Simulation summary

According to HSE06, the LaRuNiAs2(100) surface [P4/nmm, No. 129] (4.2 Å thick layer) has a calculated energy gap of 0.0 eV.

At the HSE12s level, the Fe2Ni5(001) surface [C2/c, No. 15] (12.7 Å thick layer) shows a calculated energy gap of 0.0 eV.

At the HSE12s level, the La3Cu2Zn7(100) surface [C2/m, No. 12] (13.2 Å thick layer) shows a calculated energy gap of 0.0 eV.

At the BEEF-vdW level, a film with its surfaces parallel to the (010) planes of Sc3As2S (thickness ≈ 8 Å, Al substituted for the outermost Sc) shows a calculated energy gap of 0.0 eV.

According to HSE06, Ag2CdGeSe3Te [Cm, No. 8] has a calculated energy gap of 0.7 eV.

At the HSE06 level, RuPd3Si3Ge [Pm, No. 6] shows a calculated energy gap of 0.0 eV.

According to HSE06+D3(BJ), a sheet of Sn4PtS8Se2 [Cm] (1 layer) has a calculated energy gap of 2.1 eV.

According to HISS, the (100) surface of FrNaH2 [P4/nmm] (4.5 Å film) has a calculated energy gap of 4.0 eV.

At the HSE06 level, the Cd2Zn3SSe4(100) surface [C2, No. 5] (9.1 Å thick layer) shows a calculated energy gap of 1.9 eV.

At the HSE06 level, a film with its surfaces parallel to the (110) planes of TiRuRhZn (thickness ≈ 9 Å, Ag substituted for the outermost Rh) shows a calculated energy gap of 0.0 eV.

According to HSE12s, the MgIn2As2(0001) surface [P63/mmc, No. 194] (8.6 Å thick layer) has a calculated energy gap of 0.0 eV.

According to HSE06@PBE, Y2HfO5 [Cmcm, No. 63] has a calculated energy gap of 5.8 eV.

At the r2SCAN level, the CdHg2S3(100) surface [I-4m2, No. 119] (4.1 Å thick layer) shows a calculated energy gap of 1.7 eV.

At the HSE06 level, the LaPt2B2C(100) surface [I4/mmm, No. 139] (7.7 Å thick layer) shows a calculated energy gap of 0.0 eV. In experiments on bulk LaPt2B2C (LuNi2B2C type, I4/mmm), the band gap is 0 eV (a metal, no gap).

At the HSE06 level, Hf4AlP [P4/mcc] shows a calculated energy gap of 0.0 eV.

At the HISS level, Ca5ZnO6 [C2/m, No. 12] shows a calculated energy gap of 6.1 eV.